Simulation summary

alpha-Bi₂O₂(SeO₃), Oᵢ, in the growth limit that most favours this defect
functional: r²SCAN+rVV10 with HSE06 band edges
remark: further charges may be stable
defect formation enthalpy with the Fermi energy at midgap: 0.63 eV

brannerite-type CuV₂O₆ (space group C2/m, monoclinic), Cu(2p) photoemission peak, reference: copper, in space group 225
functional: r²SCAN
remark: Divalent Cu's line probably comes out about 2 eV too low, so even the shift's sign may be wrong
E_B referred to the valence-band maximum (VBM): 930.58 eV
core-level ΔE_b: -2.12 eV
relaxation contribution to the binding energy shift: -1.43 eV

Ta₂WFe intermetallic (space group Fm-3m, cubic)
functional: r²SCAN with spin–orbit coupling
magneto-crystalline anisotropy energy density K_MCA: -3.30 MJ/m³
magnetic anisotropy energy (MAE): -1.3 meV per magnetic atom

AlN (space group Fm-3m), Al on N's site
functional: r²SCAN with HSE06 band edges
remark: further charges may be stable
zero-phonon line energy E_ZPL for capture of an electron by the defect with charge +2: 3.08 eV
E_rel (e⁻ capture at q = +2): 0.95 eV
average vibrational quantum for electron capture by a centre of charge +2: 76 meV
Huang–Rhys factor (lower bound) for electron capture in the +2 charge state: 12.5
classical NMP barrier (e⁻ capture, initial charge state +2): 1.20 eV
vertical emission energy for radiative electron capture by the +2 state: 2.13 eV

barium lanthanum bismuth oxide Ba₂LaBiO₆ (space group C2/m, monoclinic), Y_{Ba}, in the growth limit that most favours this defect
functional: r²SCAN with HSE06 band edges
defect formation enthalpy with the Fermi energy at midgap: 1.52 eV

ZrAgAu intermetallic (space group P2₁/m, monoclinic)
functional: r²SCAN
principal component of the electric field gradient at the silver site: -0.45 ×10²¹ V/m²
silver electric field gradient (EFG) asymmetry parameter: 0.70

Tm(SO4)(OH) (space group P21/c), at 600 K
functional: r²SCAN
heat-capacity-weighted anharmonic phonon linewidth as a percentage of frequency: 4.2

bilayer Al₂Si₂O₅(OH)₄ (space group 1)
functional: r²SCAN+rVV10
W_sep: 0.332 J m-2
tangential stiffness: 33.9 GPa/nm